First-principles data

r²SCAN+rVV10 predicts that Rb$_3$AgNp$_2$S$_6$ (rubidium silver neptunium sulfide) in C2/m, no. 12 has an electron effective mass of 14.00 m_0.

r²SCAN+rVV10 predicts that LiNb$_6$Cl$_{19}$ (lithium niobium chloride) in Pmma, no. 51 has an electron effective mass of 11.00 m_0.

r²SCAN+rVV10 predicts that FeOCl-type zirconium nitride bromide has an electron effective mass of 0.53 m_0.

DFT (r2SCAN) gives Ba$_2$LaOsO$_6$ (barium lanthanum osmium oxide) in C2/m, no. 12 an electron effective mass of 0.94 m_0.

r²SCAN+U predicts that Fe3V2W(PO4)6 in R3 has an electron effective mass of 30.00 m_0.

r²SCAN+rVV10 gives ferroelastic trilead bis(orthophosphate) an electron effective mass of 0.89 m_0.

r²SCAN+rVV10 predicts that Rb2HgTeS in P21/m has an electron effective mass of 0.26 m_0.

r²SCAN+rVV10 predicts that CaY$_2$Te$_4$ (calcium yttrium telluride) in Imma, no. 74 has an electron effective mass of 0.38 m_0.

DFT (r2SCAN) gives tetragonal Li<sub>2</sub>CePrO<sub>2</sub>Se<sub>2</sub> in P4mm, tetragonal an electron effective mass of 5.40 m_0.

DFT (r2SCAN) predicts that B$_2$LaLiO$_6$Rb$_2$ in P2$_1$/c, no. 14 has an electron effective mass of 0.61 m_0.

r²SCAN+rVV10 predicts that C$_3$H$_9$N$_9$O$_2$ in P2$_1$, no. 4 has an electron effective mass of 14.00 m_0.

r²SCAN+rVV10 predicts that C10H12N2O4S in P-1 has an electron effective mass of 2.70 m_0.

DFT (r2SCAN) gives GeP$_4$Rb$_2$Zn$_3$ in C222, no. 21 an electron effective mass of 0.28 m_0.

r²SCAN+U gives IrNiO$_6$Sb in P4$_2$nm, no. 102 an electron effective mass of 2.20 m_0.

r²SCAN+rVV10 predicts that FrZnBr$_3$ (francium zinc bromide) in C2/m, no. 12 has an electron effective mass of 0.34 m_0.

r²SCAN+rVV10 gives K2PbPuCl8 in Pmmm an electron effective mass of 9.30 m_0.